First-principles data

CaInFeF6 (calcium indium iron fluoride) [P312]
functional: SevenNet-l3i5 (machine-learned potential)
lowest optical-branch frequency at the BZ center (negative for an imaginary mode): 47.13 cm^-1

Mg-Zr-Ni compound MgZrNi4 [F-43m]
functional: r2SCAN
lowest optical-branch frequency at the BZ center (negative for an imaginary mode): 121.6 cm^-1

MgHg2Te3 (magnesium mercury telluride) [I-4m2]
functional: PBEsol
lowest optical-branch frequency at the BZ center (negative for an imaginary mode): 21.44 cm^-1

SeOF2 (seleninyl difluoride) [Pca21]
functional: rVV10
lowest optical-branch frequency at the BZ center (negative for an imaginary mode): 37.06 cm^-1

hexagonal PtSn, biaxial ε_∥ = -1.5%, (0001) plane
functional: HSE06
lowest optical-branch frequency at the BZ center (negative for an imaginary mode): 85.72 cm^-1

Y2Sc2AlN5 [Immm]
functional: PET-OMat-S (machine-learned potential)
lowest optical-branch frequency at the BZ center (negative for an imaginary mode): -246.2 cm^-1

Zr2S3Te [P3m1], +1% biaxial strain in the (0001) plane, other dimensions held
functional: rVV10
lowest optical-branch frequency at the BZ center (negative for an imaginary mode): 24.88 cm^-1

ZrTe2 [R-3m], at 1.5 GPa
functional: r2SCAN+D3(BJ)
lowest optical-branch frequency at the BZ center (negative for an imaginary mode): 103.7 cm^-1

Sc-Zn-Al compound Sc2ZnAl3 [R-3m]
functional: PBEsol
lowest optical-branch frequency at the BZ center (negative for an imaginary mode): 118.5 cm^-1

ordered PbSi0.25Ge0.75 [P3m1], biaxial ε_∥ = -1.5%, (10-10) plane
functional: PBEsol
lowest optical-branch frequency at the BZ center (negative for an imaginary mode): 19.54 cm^-1

TiIrRuSn [I-4m2]
functional: r2SCAN
lowest optical-branch frequency at the BZ center (negative for an imaginary mode): 130.3 cm^-1

In2SrF4 (indium strontium fluoride) [I4/mmm]
functional: vdW-DF2
lowest optical-branch frequency at the BZ center (negative for an imaginary mode): 49.51 cm^-1

ordered Zn0.5Mg0.5Se0.25Te0.75 [R3m], uniaxial strain ε = +2% along [11-20]
functional: HSE06
lowest optical-branch frequency at the BZ center (negative for an imaginary mode): 32.25 cm^-1

Ta-Rh-Cu compound TaRhCu4 [F-43m]
functional: PBEsol
lowest optical-branch frequency at the BZ center (negative for an imaginary mode): 98.74 cm^-1
λ_e-ph: 0.139
electronic MFP λ_e (T = 300 K): 14.99 nm

Hf2SnS2Se4 [P3m1], biaxial ε_∥ = +3%, (0001) plane
functional: PET-OMAD-S+D3(BJ) (machine-learned potential)
lowest optical-branch frequency at the BZ center (negative for an imaginary mode): 24.74 cm^-1

MgAgF4 [P21/c]
functional: PBEsol
lowest optical-branch frequency at the BZ center (negative for an imaginary mode): 36.98 cm^-1

Pt-Cd-Ag-Zn compound PtCdAgZn [P4mm]
functional: PBEsol
lowest optical-branch frequency at the BZ center (negative for an imaginary mode): 61.51 cm^-1
phonon contribution to the basal-plane electrical resistivity at room temperature: 7.268 uOhm cm
e-ph resistivity at room temperature (I ∥ c): 6.868 uOhm cm
λ_e-ph: 0.289
electronic MFP λ_e (T = 300 K): 16.18 nm

HfMoN2 (hafnium molybdenum nitride) [P312]
functional: PET-OMat-S (machine-learned potential)
lowest optical-branch frequency at the BZ center (negative for an imaginary mode): 94.35 cm^-1

CrNi2Ag [P4/mmm]
functional: MACE-MPA-0 (machine-learned potential)
lowest optical-branch frequency at the BZ center (negative for an imaginary mode): 92.03 cm^-1

Ti3WCu2 [P4/mmm]
functional: PET-MAD-S 1.6 (machine-learned potential)
lowest optical-branch frequency at the BZ center (negative for an imaginary mode): 92.17 cm^-1

Ti-Au compound Ti3Au [P4/mmm]
functional: BEEF-vdW
lowest optical-branch frequency at the BZ center (negative for an imaginary mode): 98.41 cm^-1

La4O4TeS [Cmmm], biaxial ε_∥ = +0.8%, (100) plane
functional: PBEsol
lowest optical-branch frequency at the BZ center (negative for an imaginary mode): 44.86 cm^-1
average high-frequency dielectric constant: 6.376
n_avg (long-wavelength limit, mean over directions): 2.525

ordered Na0.5Rb0.5LaTe2 [P2/m]
functional: B3LYP
lowest optical-branch frequency at the BZ center (negative for an imaginary mode): 32.40 cm^-1

ZnSbS3 [C2/m]
functional: rVV10
lowest optical-branch frequency at the BZ center (negative for an imaginary mode): 32.20 cm^-1

Rb2NbSeCl5 [I4mm]
functional: optB88-vdW
lowest optical-branch frequency at the BZ center (negative for an imaginary mode): 32.82 cm^-1

CsKGeCl6 [F-43m]
functional: vdW-DF
lowest optical-branch frequency at the BZ center (negative for an imaginary mode): 45.52 cm^-1

ordered Ga0.25Al0.75P0.5Sb0.5 [R3m], [11-20]–[1-100] shear strain: +1.2%
functional: r2SCAN
lowest optical-branch frequency at the BZ center (negative for an imaginary mode): 46.34 cm^-1

ZnMoN2 (zinc molybdenum nitride) [P63/mmc]
functional: PBEsol
lowest optical-branch frequency at the BZ center (negative for an imaginary mode): 67.09 cm^-1
average high-frequency dielectric constant: 14.16
n_avg (long-wavelength limit, mean over directions): 3.764

AgScSnO4 (silver scandium tin oxide) [I-4]
functional: SevenNet-l3i5 (machine-learned potential)
lowest optical-branch frequency at the BZ center (negative for an imaginary mode): 48.59 cm^-1

CdSe (cadmium(II) selenide) [P42/mnm], [110]–[001] shear strain: +1.2%
functional: HSE12
lowest optical-branch frequency at the BZ center (negative for an imaginary mode): 17.41 cm^-1

ZrTeHI [R3m]
functional: rVV10
lowest optical-branch frequency at the BZ center (negative for an imaginary mode): 86.83 cm^-1

Ti4BO [P2/m]
functional: r2SCAN
lowest optical-branch frequency at the BZ center (negative for an imaginary mode): 192.7 cm^-1